Simulation summary

Calculations on LuAlO$_3$ in R3c with PBEsol yield a formation enthalpy of -3.33 eV/atom. With r2SCAN, we obtain for Y$_2$PtCu in Amm2 an electron-phonon interaction constant lambda of 0.291 and an electron mean free path (EMFP) at 300 K of 8.266 nm. Calculations on LaCuS$_2$ in P3m1 (under an applied pressure of 3 GPa) with r2SCAN+D3(BJ) yield a static relative permittivity of 13.8. Calculations on Cd5Mn3Se4Te4 in R3m with r2SCAN (remark: not the ground state) yield a net spin moment of 0.94 Bohr magnetons per atom. With PBEsol, we obtain for Cr$_4$C$_5$ in I4/m a formation enthalpy of 0.40 eV/atom. With r2SCAN, we obtain for CdInGaSe$_2$Te$_2$ in C2 a volume per atom of 31.5 Å³/atom. Calculations on TiPtSe$_3$Te in P3m1 with LDA yield a formation enthalpy of -0.73 eV/atom. With PBEsol, we obtain for LaAuSO$_2$ in P2$_1$ (-2.4% (001) biaxial strain) an E(ε) − E(0) of 6.473 meV per atom and a mean in-plane normal stress in the tension-positive convention of -2.224 GPa. Calculations on Fe$_2$CoGe in P4/mmm (+1% (100) biaxial strain) with BEEF-vdW yield a volume per atom of 12.0 Å³/atom. With PET-MAD-S 1.6 (machine-learned potential), we obtain for Ta$_2$CSi in Pmc2$_1$ a bulk modulus of 182 GPa. With r2SCAN, we obtain for Cs$_2$Li$_2$Cd$_2$TeSe$_3$ in C2 a calculated E$_g$ of 2.16 eV. Calculations on InGa$_2$Te$_2$ in R3m with PBEsol yield a volume per atom of 25.8 Å³/atom. Calculations on CsOsF$_6$ in R$\bar{3}$ with r2SCAN yield a lowest zone-center optical phonon frequency (negative if imaginary) of 65.48 cm⁻¹. Calculations on MgY2Rh in P4/mmm with PBEsol yield a volume per atom of 23.3 Å³/atom. Calculations on Sn7Ge4Si in P3m1 with PET-OMat-S (machine-learned potential) yield a formation enthalpy of 0.09 eV/atom. Calculations on Cu2HgSnS4 in I-42m (+1.5% biaxial strain in the (001) plane) with r2SCAN yield a volume per atom of 21.5 Å³/atom. With HSE06, we obtain for HfRu$_2$P$_2$ in I4/mmm an elastic constant C$_{33}$ of 444.6 GPa, an elastic constant C$_{44}$ of 82.53 GPa, a ν$_H$ of 0.299, a polycrystalline longitudinal sound velocity of 6.220 km s⁻¹, a v$_t$ (polycrystal) of 3.330 km s⁻¹ and a θ$_D$ from the mean sound velocity of 456.2 K. With LDA, we obtain for CoAlGe in P4/nmm (+2% (110) biaxial strain) a net spin moment of 0.12 Bohr magnetons per atom. With rVV10, we obtain for Sn$_2$TeSe$_6$ in C2/m (remark: without LO-TO splitting) an ω$_{max}$(Γ) of 221 cm⁻¹. Calculations on 3R-AgInO$_2$ (uniaxial strain ∥ [1$\bar{1}$00]: -2.4%) with LDA yield a calculated E$_g$ of 0.26 eV. As measured, unstrained AgInO2 (α, delafossite, R-3m) has a band gap of 1.9 eV. Calculations on Nb$_2$Pd in Fmmm (+0.5% (100) biaxial strain) with r2SCAN+rVV10 yield a near-Fermi-level density of states (DOS, window half-width ≈ 0.2 eV) of 0.683 states/eV per atom, a mean magnitude of the group velocity on the Fermi surface of 5.299 10⁵ m/s, an E(ε) − E(0) of 0.457 meV per atom and a mean in-plane normal stress in the tension-positive convention of 0.882 GPa. Calculations on TiSi$_2$C$_3$ in P3m1 (under an applied pressure of 10 GPa) with PBEsol (remark: doubtful: two programs disagree under PBEsol) yield a κ$_L$,c(300 K) of 52.87 W/(m·K). Calculations on BaSrO$_4$ in Cmmm (-0.5% (100) biaxial strain) with MACE-MPA-0 (machine-learned potential) yield an E(ε) − E(0) of 0.425 meV per atom and a mean in-plane normal stress in the tension-positive convention of -0.849 GPa. Calculations on Be$_2$SnSiP$_4$ in I$\bar{4}$ (+3% equibiaxial strain in (001), other strain components zero) with HSE06 yield a calculated min. direct gap of 1.996 eV.